Computed values

3C-SiC, N_i center, 3C polytype, charge 0, spin 1/2, about C2v symmetry, nucleus: C with 4 Si at 1.90 to 1.92 Å, 3.08 Å from the atom with the most spin, mean of 2 alike by HSE06 -> smallest-magnitude principal value of the ¹³C hyperfine tensor 4.10 MHz, ¹³C hyperfine tensor eigenvalue with the second-largest absolute value 4.29 MHz, largest-magnitude principal component of the carbon-13 HFC tensor 7.31 MHz, core polarisation term of the ¹³C isotropic HFCC -0.41 MHz